Calculations on Sr₂CuO₂Cl in R3̄m, no. 166 with DFT (r2SCAN) yield a K_0 of 56 GPa. Calculations on Ca₂Pb₃V₃O₁₂F in P6₃/m, no. 176 (spin-unpolarized) with DFT (r2SCAN) yield a K_0 of 66 GPa. With DFT-PBEsol, we obtain for Ta₃₅WN₁₈ in Cm, no. 8 a K_0 of 305 GPa. With r2SCAN+rVV10, we obtain for trigonal SrGe₂ a K_0 of 54 GPa.